Calculated properties

According to r2SCAN+D3(BJ)-ATM, FrRbK2OBr2 (space group I4mm, No. 107) has an electron effective mass of 0.37 electron masses.

At the hybrid DFT (HSE06) level, ZnAl2SnBi4 (space group I-42m, No. 121) shows a density of states within about 0.2 eV of the Fermi level of 0.011 states/eV per atom.

At the SevenNet-0 (machine-learned potential) level, RuCuAl (space group Fmmm) (remark: doubtful: it relaxed to a cell whose proportions differ from the given one's by over 8%) shows a volume of 13.9 Å³ per atom.

At the GFN1-xTB (tight binding) level, Ge5Si3 (space group Pm, No. 6) shows a calculated band gap of 0.21 eV.

According to PET-MAD-S 1.6 (machine-learned potential), Li2AuAs (space group Cmcm, No. 63) (remark: without LO-TO splitting) has a highest zone-center phonon of 368 cm⁻¹.

At the TASK level, Sr2ZnNAs (space group P2_1/m, No. 11) (in the Ba2ZnNAs lattice) shows a calculated band gap of 1.71 eV.

According to rVV10, In3GaSe3S (space group R3m, No. 160) (under 1 GPa pressure) has a volume of 27.7 Å³ per atom.

According to rVV10, Mo2TiSe6 (space group C2/m, No. 12) has a formation energy of -0.67 eV per atom.